Computed values

* Ta₃B₂ (P4/mbm): RPBE unit-cell parameter a 6.2351 angstrom, lattice parameter c 3.3179 angstrom [lab value: a = 6.184 Å (U3Si2 type)]
* amorphous Al₂O₃ with 7.2 OH/nm², reaction [C2H5S]* + MoO2Cl2 → Cl* + [C2H5S]MoO2Cl at a full inhibitor layer of ethanethiol (bound by EtSH + OH* → C2H5S* + H2O; 4.5 per nm²), less one molecule per cell,, 1.11 nm² cell, gas at 10 Pa: transition-state theory on HSE06-D3(BJ)//r²SCAN+rVV10 (remark: not checked against measurements; one patch of a glass that a learned potential made; the slab has a lower form; with estimated vibrations) log10 of the net turnover frequency in s⁻¹ at 250 °C, neglecting competing reactions 3.7, log10 of the net turnover frequency in s⁻¹ at 400 °C, neglecting competing reactions 2.6, log10 of the net turnover frequency in s⁻¹ at 550 °C, neglecting competing reactions 1.8
* NH₂(a) + O(a) → NH(a) + OH(a) step at the silicon-terminated (011) plane of the MnP-type phase of RhSi (indexed with b < a < c): optB88-vdW//rev-vdW-DF2 (remark: not checked against measurements) surface reaction energy ΔE, each adsorbate in its own cell 0.23 eV
* amorphous In-Ga mixed oxide with a molar In-to-Ga ratio of 1:1, O atom (bonded to 3 Ga; to 2 In and 2 Ga without the defect; 1.57 Å from the defect) at an O vacancy (charge +2; the missing O was bonded to 1 In and 2 Ga; nearest metals In at 2.1 Å, Ga at 2.2 Å, Ga at 2.3 Å, Ga at 2.7 Å and Ga at 3.2 Å): HSE06 on r²SCAN geometries (remark: such values missed their lab check; a learned potential made the glass; includes a lasting rearrangement of the glass; the sign means little, as η is near 1) NQCC C_Q for ¹⁷O -4.22 MHz
* atomic N adsorbed on TiN(111), with a full layer of NH in the places of the next N, coverage 1.08 per nm²: r²SCAN+rVV10 (remark: an idealized termination; a bond of the surface opens) distortion energy of the surface on adsorption 3.78 eV, adsorbate-surface interaction energy relative to the deformed fragments -7.15 eV, E_ads,nl (nonlocal dispersion part of the adsorption energy) -0.10 eV, adsorption-induced change in zero-point energy 0.12 eV, highest harmonic vibrational frequency of the adsorbate 1157 cm^-1
* clean C54-TiSi₂(001), reaction EtOH → C2H5O* + H* (by C-H scission, with further changes of bonds; EtOH = ethanol), 1.57 nm² cell: r²SCAN+rVV10 (remark: this method missed its lab check on barriers; the slab has a lower form) Ea from the adsorbed state 1.33 eV, ETS relative to the separated reactants 0.09 eV
* HfN (Fm-3m), decohesion between adjacent (110) planes, cut between atomic planes 1.60 Å apart, with Hf and N outermost on both sides: r2SCAN (remark: r2SCAN probably overstates the clean faces' magnetism) traction at a rigid opening displacement of 1.05 Å 32.3 GPa, traction at a rigid opening displacement of 1.4 Å 19.6 GPa, traction at a rigid opening displacement of 1.9 Å 8.70 GPa, traction at a rigid opening displacement of 2.6 Å 3.94 GPa, traction at a rigid opening displacement of 3.6 Å 1.39 GPa
* Re_Mo–H_ad complex in free-standing monolayer 2H-MoSe₂: r²SCAN+rVV10 (remark: the same atoms are lower as another defect; not checked against measurements) pair binding energy (neutral pair from neutral constituents, positive if bound) 0.69 eV
* amorphous In-Ga oxide (In:Ga = 3:1), O atom (bonded to 4 In at 2.11 to 2.34 Å), defect-free, quenched sample 4: r2SCAN (remark: such values missed their lab check; a learned potential made the glass) NQCC C_Q for ¹⁷O 3.04 MHz, quadrupolar asymmetry parameter ηQ 0.48
* dissociative electron capture by gaseous SbHBr₂ to give SbHBr + Br⁻: ωB97M-V//ωB97X-D3(BJ) (remark: not checked against measurements) thermodynamic energy threshold E_thr at 0 K -0.61 eV
* wurtzite-type AlN with lanthanum substituted on 8.33% of the cation sites, stress-free, one quasi-random Al44La4N48 cell, single domain: LDA (remark: the same calculation in r2SCAN+rVV10 missed its lab check) piezoelectric coefficient d33 7.4 pm/V, piezoelectric coefficient d31 -3.2 pm/V, piezoelectric coefficient d15 -5.4 pm/V, piezoelectric strain coefficient d33,f of a laterally clamped film, along c 5.15 pm/V
* GaSb, Na on the Ga site (Na_Ga), with the pure elements as reservoirs: rev-vdW-DF2 with HSE06 band edges (remark: an unsure finite-size correction; not checked against measurements) defect formation energy at mid-gap 1.07 eV, favored charge state for the Fermi level at the gap center -2 e
* gaseous [MoOF4]2: PBE0-D3(BJ) d(Mo-O), centre to ligand 1.633 angstrom, shortest Mo-F bond length (center to ligand) 1.827 angstrom, longest Mo–F coordination distance at the Mo center 2.411 angstrom, IAO atomic charge at the Mo center 2.15 e, net Bader charge on the Mo center 3.07 e, spacing between the two central atoms 3.574 angstrom
* NiAl (Pm-3m), [001] step on the (110) surface, unreconstructed, one layer high, from the vicinal (210) surface with terraces 6.1 Å wide, second lowest-energy edge termination in PBEsol at midway chemical potentials, whose least coordinated atom is Ni with 8 neighbours, with 0.5 fewer Al atoms per period than the crystal and its terraces would have: LDA on rescaled PBEsol geometries (remark: such dipoles came out smaller than the few measured ones) step-edge dipole p_step per unit cell along the step (positive if the work function drops) 0.061 D
* Ga-doped Si (Fd-3m, 3.12 at.% substitutional Ga, 1.5×10²¹ cm⁻³), periodic array of neutral dopants, at the undoped r2SCAN lattice, no spin-orbit coupling: LAK on r²SCAN geometries (remark: the same calculation in HSE06 missed its lab check) m*h,opt 0.406 mₑ, plasma energy Ep without background dielectric screening 2.29 eV
* gaseous IrO⁻, triplet, anion of: iridium monoxide: r²SCAN-D4//ωB97X-D3(BJ) (remark: the singlet is spin-contaminated, so the true gap is probably about twice this) ΔE_elec(singlet − triplet) 0.26 eV
* wurtzite-type AlN with indium substituted on 16.7% of the cation sites, stress-free, one quasi-random Al40In8N48 cell, single domain: r²SCAN+rVV10 electronic (clamped-ion) part of the piezoelectric coefficient e33 -0.52 C/m2, relaxed-ion minus clamped-ion piezoelectric constant e33 1.89 C/m2, elastic constant C33 without internal-strain relaxation 450 GPa
* random zinc-blende Cd0.917Zn0.083Te alloy: r2SCAN mean Bader charge of Cd 0.62 e, mean Bader charge of Zn 0.63 e, mean Bader charge of Te -0.62 e
* the gas-phase reaction GaCl(NMe2)2 → GaCl(NMe2) + NMe2: a collision-limit estimate on ωB97M-V//PBE0-D3(BJ) (remark: not checked against measurements) maximum possible log10 k∞ at 200 °C, k∞ in s⁻¹ -13.6, maximum possible log10 k∞ at 300 °C, k∞ in s⁻¹ -7.8, maximum possible log10 k∞ at 400 °C, k∞ in s⁻¹ -3.7
* In-Ga-Zn oxide (amorphous, 1:1:2 metal atomic ratio), Ga atom (bonded to 5 O; 3.19 Å from the defect) at an O vacancy holding two H (charge +2; as one H on metal and a hydroxyl; the missing O was bonded to 2 In and 2 Zn; nearest metals Zn at 1.8 Å, In at 2.1 Å, In at 2.4 Å, Zn at 3.0 Å and Ga at 3.4 Å): r2SCAN (remark: such values missed their lab check; a learned potential made the glass; the sign means little, as η is near 1) ⁷¹Ga quadrupole coupling C_Q (eQV_zz/h) 17.5 MHz, quadrupolar asymmetry parameter ηQ 0.90
* amorphous In-Ga oxide (In:Ga = 1:5), O atom (of a hydroxyl; neighbours Ga at 1.94 Å (which has 5 O), In at 2.18 Å (5 O); H at 0.965 Å; 0.96 Å from the defect) at interstitial H (charge -1; as a hydroxyl; nearest metals Ga at 2.4 Å, Ga at 2.7 Å, In at 2.7 Å, Ga at 2.9 Å and Ga at 3.6 Å): r2SCAN (remark: not checked against measurements; a learned potential made the glass; metals trap two of the electrons, and in HSE06 such forms are almost never as stable as charge +1; includes a lasting rearrangement of the glass; without the cell's charged background, about 0.2 eV higher per unit of positive charge; with the core hole its sign may differ) O 1s binding energy shift in the initial-state approximation, relative to the O mean in the pristine film 0.31 eV, defect-induced initial-state shift in the O 1s binding energy of the same atom 0.60 eV
* gas-phase reaction SiMe3(OMe) + HF → SiMe2F(OMe) + CH4: PBE0-D3(BJ) (remark: not checked against measurements; the barrier from the reactants' complex may be much higher) one-step activation enthalpy at 298 K relative to the separated reactants 120.7 kJ mol⁻¹, ΔS_act at 298 K, 1 bar (one step, reactants at infinite separation) -151 J/(mol K)
* single Cu-for-W substitution 3.1 Å under the terminating Si plane of tetragonal WSi₂(112): rev-vdW-DF2 signed vertical distance of Cu above the clean slab's top atoms -3.36 angstrom, Cu displacement from the ideal lattice site 0.22 angstrom, distance from the copper atom to its nearest silicon neighbor 2.45 angstrom, Bader charge on Cu -0.10 e, greatest distance moved by a host atom 0.32 angstrom
* initially bare Si(100), with buckled dimers (p(2×2)), after adsorbing 6.8 Br per nm², 1.18 nm² cell: r²SCAN+rVV10 (remark: from a provisional projection) ⟨ICOHP⟩ of intact Si–Si back bonds, before modification, surface Si sites taking up 1 added Br -5.59 eV, ICOHP_avg,after of retained Si–Si back bonds for surface Si coordinated by 1 added Br -5.28 eV
* MgNi₃B₂ (P6₄22), r2SCAN structure: PBEsol (ρ₀λ)_a, constant mean free path 51.3 ×10⁻¹⁶ Ω m², product of bulk resistivity and electron mean free path for current along c, with constant mean free path 26.8 ×10⁻¹⁶ Ω m², ρλ (constant λ, from direction-averaged σ) 39.4 ×10⁻¹⁶ Ω m²
* 0°-aligned WSe₂/WSe₂ bilayer with both layers on AbA sites, sites lettered from the bottom, anions in capitals: rev-vdW-DF2 (remark: not checked against measurements; sensitive to the choice of valence shells) total energy referenced to the AbA BcB-stacked structure 73.08 meV per unit cell, interlayer spacing d (between the facing atomic planes) 3.796 angstrom
* wurtzite-type GaN with lanthanum substituted on 33.3% of the cation sites, (0001) film at -1% biaxial strain, one quasi-random Ga32La16N48 cell, single domain: r²SCAN+rVV10 (remark: not checked against measurements) stiffness matrix element C11 181 GPa, stiffness matrix element C12 107 GPa, stiffness matrix element C13 101 GPa, stiffness matrix element C33 222 GPa, stiffness matrix element C44 34 GPa
* PdAl (P2₁3), 0.2 at.% excess Pd: r²SCAN + dilute-defect thermodynamics (remark: this method missed its lab check on diffusion in compounds) Ea,eff(V_Al, 300 °C), formation plus migration 2.03 eV, Ea,eff(V_Pd, 300 °C), formation plus migration 4.42 eV, apparent diffusion activation energy at 300 °C, Al antisite–vacancy complex mechanism, formation plus migration 7.61 eV, apparent diffusion activation energy at 300 °C, Pd antisite–vacancy complex mechanism, formation plus migration 1.88 eV, effective diffusion activation energy at 300 °C, divacancy mechanism, including formation and migration terms 4.01 eV, effective activation energy for diffusion via the Al interstitial at 300 °C (formation + migration) 4.66 eV
* gaseous MoF5(NCO)⁺, doublet, cation of: pentafluoro(isocyanato)molybdenum: ωB97X-D3(BJ) Mo partial atomic charge (Hirshfeld) 1.25 e, minimum Hirshfeld charge on a single F atom -0.12 e, highest Hirshfeld charge on any F atom -0.07 e, Hirshfeld charge on the isocyanato ligand 0.30 e, spin population (Hirshfeld) of the molybdenum atom 0.01, Hirshfeld spin on each F 0.00
* Σ3 (22-1)/(001)[1-10] asymmetric tilt grain boundary in L12 Al3Sc: RPBE (remark: not checked against measurements) W_sep (work of separation) 1.80 J m-2
* oxygen-vacancy–nitrogen complex near the interface of an amorphous HfO₂ film on amorphous InGaZn₄O₇, 1.0 Å into the amorphous HfO2 from interface 1: r2SCAN (remark: one site in one model; not checked against measurements) Eb(N) at constant q = 0 (vs. free N atom, Eb > 0 means bound) 5.28 eV
* 3-hexyne adsorbed on α-cristobalite SiO2(101) with 4.9 single silanols per nm², coverage 0.61 per nm², intact: ωB97M-V//r²SCAN+rVV10 (remark: the same calculation in r2SCAN+rVV10 missed its lab check) adsorption energy (negative if bound) -0.72 eV